crystal; space group; case; functional; remark; average electron effective mass [m_0]
Ca2LaAsO6; P21/c; -; DFT (PBEsol); -; 0.72
rhombohedral MgCd5ZnTe7; R3m; -; r2SCAN meta-GGA; -; 0.11
tetragonal MgAg2SnSe4; I-42m; -; mBJ; -; 0.21
triclinic C22H12N2O2S; P-1; 4 GPa; rVV10; doubtful; 3.94
LiAlSe2; I-42d; -1.6% uniaxial strain along [100]; TASK; -; 0.40
CAl4Cl6O; R3m; -; optB86b-vdW; -; 1.56
monoclinic C2H2N4O12; P21/c; -1.2% (010) biaxial strain; r2SCAN meta-GGA; -; 7.47
rhombohedral NaZnSeH; R-3m; -; DFT (PBEsol); -; 0.18
trigonal InAlPAs; P3m1; +1.5% [1-100] uniaxial strain; DFT (PBEsol); -; 0.10
rhombohedral ordered Mg0.375Zn0.625S; R3m; -; DFT (PBEsol); -; 0.19
monoclinic MgCdSn4O6; Pm; -; r2SCAN meta-GGA; doubtful: the gap is so narrow that the bands may be inverted; 0.71
α-ruthenocene (C10H10Ru); -; +3% shear, axes [100] and [001]; optB88-vdW; -; 1.38
C28H24N2O4S4; P-1; -; r2SCAN+D4; -; 2.21
tetragonal BeAg2HfS4; I-42m; -; vdW-DF3-opt2; doubtful; 3.37
Mo2O2ICl7; P1; +1.5% biaxial strain in the (100) plane; r2SCAN+rVV10; -; 1.57
Cs2Tl3I2Br3; C2/m; -; r2SCAN meta-GGA; -; 0.89